Computed values

Calculations on K₂HgI₃Br (Ama2, #40) with r2SCAN+rVV10 yield an electric field gradient Vzz at Hg of 11.1 ×10²¹ V/m², an asymmetry parameter of the electric field gradient at Hg of 0.09, a Hg quadrupolar coupling constant CQ (absolute value) of 104 MHz and a highest NQR transition frequency for Hg of 52.1 MHz.
Calculations on In2Se3-up on BiTeI with r2SCAN+rVV10 with HSE06 band edges yield a conduction band offset of the top layer with respect to the bottom layer of -0.034 eV.
Calculations on a defect pair of yttrium replacing germanium and phosphorus replacing germanium in α-quartz GeO₂ (P3₁21, #152) with DFT-HSE06 (remark: the host may rearrange around P_Ge–Y_Ge(+2)) yield a magnetic moment (q = +2) of 2 μ_B.
Calculations on niobium replacing zinc in non-crystalline O-In-Ga-Zn (14.3 at.% In, 14.3 at.% Ga and 14.3 at.% Zn, balance O) (mean value for the sites sampled) with DFT-r2SCAN (remark: the same calculation in HSE06 failed its lab check; a learned potential made the glass; only 1 of 6 sites gave a value) yield an ε(2+/+) − Ev of 1.14 eV.
With r2SCAN shifted to the HSE06 gap, we obtain for K₂PdPtO₄ (Amm2, #38) an optical constant n at 589 nm of 1.91.
With r2SCAN with HSE06 band edges, we obtain for an interstitial sodium atom in tetragonal BaTiO₃ (in the growth limit that most favours this defect) (remark: By its imaginary polar vibration the perfect crystal would distort at 0 K, and these numbers are for the undistorted form) a midgap formation energy of 1.43 eV.
Calculations on Fe₁₃Co₂ (C2/m, #12) with r2SCAN+SOC yield a local orbital moment on Co with [1 0 −0.82] as the spin quantisation axis of 0.071 μ_B.
With r2SCAN+rVV10 and r2SCAN, we obtain for Na₈SnSb₄ (Fd-3m, #227) a hole-polaron mass m_pol of 2.2 mₑ.
Calculations on Hf₅MnCo₆ (Immm, #71) with r2SCAN+SOC yield an orbital moment μL of Mn for spins parallel to the c axis of 0.011 μ_B and a μ_orb of Mn (spins ∥ b) of 0.007 μ_B.
Calculations on La₃PtGe₃ (C2/m, #12) with DFT-r2SCAN yield an electric field gradient Vzz at Pt of 43.0 ×10²¹ V/m² and an asymmetry parameter of the electric field gradient at Pt of 0.19.
Calculations on SrAg₂Au (R3m, #160) with DFT-r2SCAN yield an Au quadrupolar coupling constant CQ (absolute value) of 287 MHz and a highest NQR transition frequency for Au of 144 MHz.
With DFT-r2SCAN, we obtain for the 197Au Mössbauer spectrum of SrAg2Au4 (I4/mmm) an Au quadrupole splitting of -1.73 mm/s, an electric field gradient Vzz at Au of -14.3 ×10²¹ V/m² and an asymmetry parameter of the electric field gradient at Au of 0.97.
With r2SCAN+rVV10, we obtain for BaSrMgPd (R3m, #160) a DOS at EF of 0.47 per eV per atom and a bare Sommerfeld coefficient of 4.40 mJ/(mol K²).
Calculations on tungsten replacing tantalum in M-LiTa₃O₈ (8f site, fractional coordinates 0.24, 0.09, 0.75) with r2SCAN with HSE06 band edges yield an ε(+/0) − Ev of 4.17 eV, an Ec − ε(+/0) of 0.77 eV, an ε(0/-) − Ev of 4.38 eV, an Ec − ε(0/-) of 0.56 eV, an ε(-/2-) − Ev of 4.53 eV and an Ec − ε(-/2-) of 0.41 eV.
With HSE06+SOC, we obtain for electrons as charge carriers in Zn₂Ti₃O₈ (P4₃32, #212) a (S²σ/τ)_max at T = 900 K of 14 ×10¹⁰ W/(m K² s).
Calculations on Zr2RuPtSb2 (I-42d) with r2SCAN+SOC (remark: The undoped crystal's own electrons and holes change the coefficient by 10 μV/K or more up to 10¹⁸ per cm³ at 900 K, and the second set's often at heavier doping and lower temperature too. Those values hang on the gap, and on giving electrons and holes the same relaxation time. HSE06 gives these bands a gap of 1.59 eV) yield an intrinsic c-axis conductivity per unit relaxation time (σc/τ) at T = 600 K of 1.8e-05 ×10¹⁸ per Ω m s.